Calculated properties

crystal	system	method	remark	N contribution to the conduction band minimum [%]	spin splitting at the bottom of the conduction band (E_minority − E_majority) [eV]
Si (Fd-3m) with N on 1.85% of the Si sites (9.2×10²⁰ cm⁻³)	periodic array of neutral dopants, at the undoped r2SCAN lattice, site symmetry 3m, no spin-orbit coupling	r2SCAN	not checked against measurements; another form is close in energy, and other methods may prefer it	2.0	0.087
4H polytype of SiC (P6₃mc) with nitrogen substituted for 2.08% of its silicon atoms (1.0×10²¹ dopants per cm³)	periodic array of neutral dopants, site beside 4 C (hexagonal), at the undoped r2SCAN lattice, site symmetry 3m, no spin-orbit coupling	LAK on r2SCAN geometries	not checked against measurements; another form is close in energy, and other methods may prefer it	1.8	0.014
heavily nitrogen-doped 3C-SiC (F-43m) with 0.926% silicon-site substitution (4.5×10²⁰ cm⁻³)	periodic array of neutral dopants, at the undoped r2SCAN lattice, site symmetry 3m, no spin-orbit coupling	LAK on r2SCAN geometries	not checked against measurements	1.1	-0.024
Si (Fd-3m) with N on 3.12% of the Si sites (1.5×10²¹ cm⁻³)	periodic array of neutral dopants, at the undoped r2SCAN lattice, site symmetry 3m, no spin-orbit coupling	LAK on r2SCAN geometries	not checked against measurements; another form is close in energy, and other methods may prefer it	6.5	-0.251